rev-vdW-DF2 gives *SiI2N(CH3)2 → *SiIN(CH3)2 + *I on Mo3Si(110) (Si-terminated) (remark: this method missed its lab check; the saddle has no imaginary mode on a rigid slab) an activation energy from the adsorbed reactant of 0.14 eV.
RPBE//rev-vdW-DF2 predicts that *CH2C(CH2)NH2 → *CH2C(CH2)NH + *H on NiSi2(111) (Si-terminated) has an activation energy from the adsorbed reactant of 0.78 eV.
optB88-vdW//rev-vdW-DF2 gives the elementary step CH3OH* + * → CH3* + OH* on Mo(110) (remark: the same calculation in rev-vdW-DF2 missed its lab check; a lower path, on which other bonds change too, may exist) an activation energy from the adsorbed reactant of 1.02 eV and a transition-state energy relative to the gas-phase reactant of 0.15 eV.
rev-vdW-DF2 predicts that the reaction CF2O* → CFO* + F* on W(110) (remark: this method missed its lab check; the saddle is mainly another motion than the bond's breaking) has an activation energy from the adsorbed reactant of 0.19 eV and a transition-state energy relative to the gas-phase reactant of -1.12 eV.
RPBE//rev-vdW-DF2 predicts that the elementary step C2H5* + * → CH3* + CH2* on Rh(211) has an activation energy from the adsorbed reactant of 1.03 eV.
rev-vdW-DF2 predicts that the decomposition of chemisorbed or physisorbed SiH2Cl to surface-bound SiH2 and Cl on Co/Si-terminated CoSi2(110) (remark: this method missed its lab check) has an activation energy from the adsorbed reactant of 0.49 eV.
rev-vdW-DF2 predicts that the reaction MoO(HCl)(NH2)Cl* → MoO(NH2)Cl* + HCl* on Mo/N-terminated β-Mo2N(001) (remark: this method missed its lab check) has an activation energy from the adsorbed reactant of 0.27 eV.
RPBE//rev-vdW-DF2 gives the reaction (Cp)* → cyclo[CCHCHCHCH]* + H* on Al/Sc-terminated Al3Sc(111) an activation energy from the adsorbed reactant of 1.75 eV.
RPBE//rev-vdW-DF2 gives the reaction Al(CH3CH(CH2)CH3)2F* → Al(CH3CH(CH2)CH3)2* + F* on Al/Rh-terminated RhAl(110) an activation energy from the adsorbed reactant of 0.80 eV and a transition-state energy relative to the gas-phase reactant of 0.47 eV.
RPBE//rev-vdW-DF2 predicts that the reaction Ru(chd)(CO)3* → Ru(cyclo[CH2CHCHCHCHCH])(CO)3* + H* on Ru(0001) precovered with 7.5 CO per nm² (1.59 nm² cell, chd: 1,3-cyclohexadiene) (remark: the barrier may be too high, as the path starts above the reactants' lowest state; the reactant is unbound in this method, so this means little) has an activation energy from the adsorbed reactant of 2.04 eV.
RPBE//rev-vdW-DF2 gives loss of one O atom from adsorbed WOCl to the surface, forming WCl* and O*, on Si-terminated WSi2(112) in the tetragonal phase (remark: a much lower path may exist) an activation energy from the adsorbed reactant of 1.40 eV.
optB88-vdW//rev-vdW-DF2 gives the reaction Ta(NH3)I2* → Ta(NH2)(HI)I* on N-terminated ε-TaN(10-11) (remark: the same calculation in rev-vdW-DF2 missed its lab check; the barrier may be far too high, as the path may not begin at the reactant's lowest pose; only an estimate, as no saddle converged) an activation energy from the adsorbed reactant of 1.98 eV.
optB88-vdW//rev-vdW-DF2 predicts that the reaction SiH4* → SiH3* + H* on Ni/Si-terminated NiSi(111) precovered with 1.3 (Cp) per nm² (1.54 nm² of surface per periodic cell) (remark: the same calculation in rev-vdW-DF2 missed its lab check on clean surfaces' barriers; an adsorbed state may be short-lived; the barrier may be too low, as DFT didn't follow the whole path) has an activation energy from the adsorbed reactant of 0.25 eV.
r2SCAN+rVV10//rev-vdW-DF2 gives the reaction CH3CHO* → CH3CO* + H* on Ru/Si-terminated CsCl-type RuSi(110) (remark: the same calculation in rev-vdW-DF2 missed its lab check) an activation energy from the adsorbed reactant of 0.32 eV and a transition-state energy relative to the gas-phase reactant of -0.49 eV.
RPBE//rev-vdW-DF2 predicts that the reaction C6H6* → cyclo[CCHCHCHCHCH]* + H* on Si-terminated C54-TiSi2(111) (remark: the reactant is unbound in this method, so this means little) has an activation energy from the adsorbed reactant of 1.25 eV.
RPBE//rev-vdW-DF2 gives the reaction Al(C2H5)(EtCp)* → Al(C2H5)* + (EtCp)* on Al/Co-terminated CoAl(110) (remark: the program warned about an electronic state; the saddle has no imaginary mode on a rigid slab) an activation energy from the adsorbed reactant of 0.22 eV.
rev-vdW-DF2 predicts that the reaction Ir(EtCp)(chd)* → Ir(cyclo[C(CHCH3)CHCHCHCH])(chd)* + H* on Ir(211) (chd: 1,3-cyclohexadiene) (remark: this method missed its lab check; the saddle is mainly another motion than the bond's breaking) has an activation energy from the adsorbed reactant of 0.31 eV and a transition-state energy relative to the gas-phase reactant of -4.66 eV.
RPBE//rev-vdW-DF2 gives *Al(CH3)2ClF → *Al(CH3)2F + *Cl on RuAl(100) (Al-terminated) an activation energy from the adsorbed reactant of 0.39 eV.
r2SCAN+rVV10//rev-vdW-DF2 gives the elementary step Al(acac)(N(CH3)2)2* → Al(N(CH3)2)2* + acac* over IrAl(110) with mixed Al/Ir termination (acac: acetylacetonate) (remark: the same calculation in rev-vdW-DF2 missed its lab check; the saddle has no imaginary mode on a rigid slab; the barrier may be too low, as DFT didn't follow the whole path) an activation energy from the adsorbed reactant of 1.09 eV and a transition-state energy relative to the gas-phase reactant of -2.04 eV.
RPBE//rev-vdW-DF2 predicts that bond cleavage in adsorbed SiI2OC(CH3)(CHC(CH3)(O)) yielding the adsorbates SiIOC(CH3)(CHC(CH3)(O)) and I on the Si-terminated (011) facet of the MnP-type phase of RhSi (cell edges b < a < c) (remark: the barrier may be too low, as DFT didn't follow the whole path) has an activation energy from the adsorbed reactant of 0.26 eV.
rev-vdW-DF2 predicts that C6* (chain) → CCCCC* + C* on Si-terminated NbSi2(10-12) (chain-C6: a chain of bare carbon atoms) (remark: this method missed its lab check; the surface itself rearranges) has an activation energy from the adsorbed reactant of 2.05 eV.
RPBE//rev-vdW-DF2 gives the reaction SiHF* → SiH* + F* on Si-terminated tetragonal MoSi2(112) (remark: the surface itself rearranges) an activation energy from the adsorbed reactant of 0.59 eV.
optB88-vdW//rev-vdW-DF2 predicts that the elementary step Ti(NH2)(HI)I3* → Ti(NH2)I3* + HI* on TiN(100) with mixed N/Ti termination (remark: the same calculation in rev-vdW-DF2 missed its lab check; a pose with a barely broken bond is lower; the path may rise further; only an estimate, as no saddle converged) has an activation energy from the adsorbed reactant of 0.00 eV.
rev-vdW-DF2 gives CH3C_ad → CH2C_ad + H_ad on δ-Ni2Si (100) (Ni-terminated, axes b < a < c) (remark: this method missed its lab check) an activation energy from the adsorbed reactant of 0.44 eV.